DFT results

a free-standing (101) film of 6 cation layers cut from anatase (I41/amd) TiO2, 2×1 cell, bare, doped with 1 Ta for Ti and 1 N for O per 39 Å² cell, dopants in the outermost cation layer
functional: r2SCAN on r2SCAN+rVV10 geometries
remark: the same calculation in r2SCAN+rVV10 missed its lab check
E_seg relative to the middle of the film (negative means favorable): -0.289 eV per Ta